mercurous azide [P2$_{1}$/c] by vdW-DF-cx -> formation energy per atom 0.37 eV per atom; vs lab value: formation enthalpy 594.1 kJ/mol for Hg2(N3)2 (298 K)
LaSnHfAs3 [P21/m] by PBEsol -> formation energy per atom -0.82 eV per atom